monoclinic IGZO (P2/m), nearest-neighbor Zn<sub>Ga</sub>–Si<sub>Ga</sub> pair, Ga and Zn ordered in rows, charge +1, spin 1/2, about C1 symmetry, nucleus: O with 1 Ga at 1.94 Å and 2 Zn at 2.06 to 2.15 Å, with the most spin; DFT-HSE06; isotropic ¹⁷O hyperfine constant A<sub>iso</sub> -52.8 MHz; oxygen-17 anisotropic hyperfine constant b, defined by A∥ = a + 2b -120 MHz; ¹⁷O NQCC -12.3 MHz; quadrupolar asymmetry parameter η<sub>Q</sub> 0.25; ∫(ρ↑ − ρ↓) dV over the atom's Voronoi cell 0.791 electrons; s-orbital spin population in the atom's PAW sphere 0.012 electrons
alpha-quartz SiO2 (P3221), F on O's site next to a vacancy of Si, charge 0, spin 1/2, about C1 symmetry, nucleus: O with 1 O at 1.45 Å and 1 Si at 1.69 Å, 2.81 Å from the atom with the most spin; PBEsol on HSE06 geometries; isotropic ¹⁷O hyperfine constant A<sub>iso</sub> -15.2 MHz; oxygen-17 anisotropic hyperfine constant b, defined by A∥ = a + 2b -9.04 MHz; ¹⁷O NQCC -18.2 MHz; ∫(ρ↑ − ρ↓) dV over the atom's Voronoi cell 0.054 electrons
alpha-Al2O3 (R-3c), vacancy of O next to a vacancy of O, charge +1, spin 1/2, about Ci symmetry, nucleus: O with 4 Al at 1.87 to 1.96 Å, 3.22 Å from the atom with the most spin, mean of 2 alike; DD-PBE0 on HSE06 geometries; isotropic ¹⁷O hyperfine constant A<sub>iso</sub> -15.2 MHz; oxygen-17 anisotropic hyperfine constant b, defined by A∥ = a + 2b -2.94 MHz; ¹⁷O NQCC 2.88 MHz; ∫(ρ↑ − ρ↓) dV over the atom's Voronoi cell 0.024 electrons
zinc oxide, Fe<sub>Zn</sub> defect, charge +1, spin 5/2, about C3v symmetry, nucleus: O with 1 Fe at 1.90 Å and 3 Zn at 2.03 Å, 1.9 Å from the atom with the most spin, mean of 4 alike; DFT-HSE06; isotropic ¹⁷O hyperfine constant A<sub>iso</sub> -11.6 MHz; oxygen-17 anisotropic hyperfine constant b, defined by A∥ = a + 2b -2.10 MHz; ¹⁷O NQCC -0.26 MHz; quadrupolar asymmetry parameter η<sub>Q</sub> 0.66; ∫(ρ↑ − ρ↓) dV over the atom's Voronoi cell 0.174 electrons; s-orbital spin population in the atom's PAW sphere 0.007 electrons